Calculated properties

With Boltzmann equation in the hybrid HSE06, we obtain for CuZnO₂ (space group P4̄m2) (temperature: 300) an average frequency-normalised phonon broadening at 300 K at the HSE06 level of 2.5 % and an off-diagonal fraction κOD/κL at 300 K from phonon Boltzmann transport at the HSE06 level of 1.12 %.